Computed values

When lead hexachloroplatinate (#166) is calculated with PBE, the electron effective mass m* is 0.73 m_e. We ran r²SCAN on Al$_{2}$Y$_{3}$ (#136) and found that its N(E) within ~0.4 eV of E$_{F}$ is 1.036 states/eV per atom. We ran PBEsol on Cu3Au-type Ag$_{3}$Au and found that its volume is 16.7 Å³/atom. When unstrained In0.5Ga0.5P (CuPt-ordered, R3m) is measured, the band gap is 1.8 eV (298 K, spontaneously ordered sample, approximate value). We ran mBJ on CuPt-ordered In$_{0.5}$Ga$_{0.5}$P (under biaxial strain of +1.5% in the (0001) plane, other dimensions fixed) and found that its calculated min. direct gap is 1.359 eV.